Simulation summary

When La2AlCrO6 (space group C2/m, No. 12) is calculated with r2SCAN+U shifted to the HSE06 gap, the direct absorption onset at α = 1 μm⁻¹ is 5.07 eV, the calculated blueshift of the absorption onset from the bandgap is 0.59 eV, the direct absorption onset at α = 10 μm⁻¹ is 5.49 eV, the direct absorption coefficient at 589 nm is 0.00 per μm and the maximum theoretical PV efficiency for a 0.5-micrometer-thick absorber (direct absorption only) is 0.0 %. We ran r2SCAN on Na3PuV2S6 (space group C2/m, No. 12) and found that its DOS effective mass m_d* of the conduction band is 13 m_0, its 300 K effective density of conduction-band states N_C is 1.2e+21 cm⁻³, its energy difference from the first conduction band to the next with the same spin is 0.03 eV, its exchange splitting between the conduction band minima of the two spin channels is 1.34 eV, its valence-band hole effective mass is 3.0 m_0 and its hole DOS mass m_dh is 4.1 m_0. We ran r2SCAN on Pd7Ge2Te (space group I4/mmm, No. 139) and found that its unscreened Drude plasma energy is 4.84 eV, its lowest of the three principal unscreened plasma energies is 3.92 eV, its first (lowest) plasmon energy is 13.36 eV, its −Re(ε)/Im(ε) at a wavelength of 633 nm is 0.19, its opaque-surface solar absorptance α_sol is 40 % and its daylight transmittance of a 10 nm film is 27 %. We ran r2SCAN on Li2NiSi3 (space group P63/mmc, No. 194) and found that its average Bader volume of Li is 3.4 Å3, its average Bader volume of Ni is 15.7 Å3 and its average Bader volume of Si is 19.0 Å3. We ran r2SCAN on VFe2Ni9 (space group P4/mmm, No. 123) and found that its net spin moment is 0.00 μB/atom. When AuAlTe2 (space group Pccm, No. 49) is calculated with r2SCAN+rVV10, the stiffness matrix element C11 is 16.4 GPa, the stiffness matrix element C12 is 19.3 GPa, the stiffness matrix element C13 is 12.9 GPa, the stiffness matrix element C22 is 65.2 GPa, the stiffness matrix element C23 is 11.4 GPa and the stiffness matrix element C33 is 48.8 GPa. When Ti5NiSn2 (space group Pm, No. 6) is calculated with r2SCAN, the magnitude of the spin contribution to the nickel magnetic moment in the presence of SOC is 0.28 Bohr magnetons. When CaSnF4 (space group P4/mmm, No. 123) is calculated with r2SCAN, the hole eff. mass (ab plane) is 6.2 m_0 and the m_h* (∥ c) is 1.6 m_0. When K2Np3O8(TeO3)2 (space group P-1, No. 2) is calculated with HSE06, the max. abs. magnetic moment per Np atom (within atomic spheres) is 0.84 Bohr magnetons. When Er4Rh7Ge6 (space group Im-3m, No. 229) is calculated with r2SCAN, the λ_dip (reflectance) is 440 nm and the reflectance at the local minimum of the reflection spectrum is 44 %. We ran r2SCAN on MgHfPtCu (space group F-43m, No. 216) and found that its calculated bandgap energy is 0.00 eV. We ran r2SCAN on Sc5Al3 (space group C2/m, No. 12) and found that its formation energy per atom is -0.35 eV atom⁻¹.